DFT results

a-SiO2 with an OH site density of 4.1 sites/nm², reaction O-[C3H9Si]* + Ru(dmpd)2 → O-Ru(dmpd)* + [C3H9Si]dmpd (Ru(dmpd)2 = bis(2,4-dimethylpentadienyl)ruthenium) at a full inhibitor layer of (dimethylamino)trimethylsilane (bound by SiMe3(NMe2) + H* → SiC3H9* + C2H7N; 2.8 per nm²), 1.45 nm² supercell, gas pressure 10 Pa by transition-state theory on HSE06-D3(BJ)//r2SCAN+rVV10 (remark: not checked against measurements; from a constrained structure, not a true saddle; one patch of a glass that a learned potential made; the final products' energy is unknown; the slab has a lower form; with estimated vibrations) -> log10 of the net rate per site in s⁻¹, ignoring competing reactions (150 °C) -53.1, log10 of the net rate per site in s⁻¹, ignoring competing reactions (250 °C) -43.3, log10 of the net rate per site in s⁻¹, ignoring competing reactions (350 °C) -36.6